Simulation summary

MoN2W (space group P3m1, No. 156), +0.75% isotropic strain within the (11-20) plane / DFT (PBE) / lattice strain perpendicular to the (11-20) planes: -0.941 %